Computed values

Task: estimate the r²SCAN result for Y2IrGe2 (P4/mbm).
Answer: DOS at E_F with SOC 0.47 per eV per atom

Task: estimate the r²SCAN result for Fe2PaB6 (Immm).
Answer: shortest B–B bond length 1.72 angstrom, Fe–B nearest-neighbor distance 2.06 angstrom and Pa–B nearest-neighbor distance 2.72 angstrom

Task: estimate the r²SCAN result for Ag4Zr (I4/m).
Answer: 4d-projected local density of states at the Fermi level per eV per zirconium atom 1.16 and 4d-projected local density of states at the Fermi level per eV per silver atom 0.054

Q: What does r2SCAN shifted to the HSE06 gap give for AgNbP2O8 (C2/m)?
A: The direct absorption edge (α = 1 μm⁻¹) is 3.15 eV, the computed onset–gap separation (E_onset − E_gap) is 0.16 eV, the direct absorption edge (α = 10 μm⁻¹) is 4.35 eV, the direct contribution to the absorption coefficient at 589 nm is 0.00 per μm and the η_max of an ideal 0.5 μm thick solar cell (direct transitions only) is 3.1 %.

Q: What does HSE06 give for NH4TlCl4 (I4_1/a)?
A: The computed smallest direct gap is 3.72 eV, the bandgap calculated with spin–orbit coupling (SOC) is 3.71 eV and the computed minimum direct band gap with spin-orbit coupling is 3.71 eV.

Q: What does r2SCAN+rVV10 give for K2Mn2C12O12·2H2O (P2_1/c)?
A: The second-order elastic constant C46 is -4.5 GPa.

Q: What does r²SCAN give for SrHf2Pt2 (I4/mmm)?
A: The reflectance at 450 nm is 42 %, the reflectance at 550 nm is 38 %, the reflectance at 633 nm is 43 % and the reflectance at 650 nm is 45 %.

Task: estimate the r2SCAN shifted to the HSE06 gap+SOC result for BiCaCs (P4/nmm).
Answer: computed onset–gap separation (E_onset − E_gap) 0.21 eV, direct absorption edge (α = 10 μm⁻¹) 2.01 eV, direct contribution to the absorption coefficient at 589 nm 13 per μm and η_max of an ideal 0.5 μm thick solar cell (direct transitions only) 26.6 %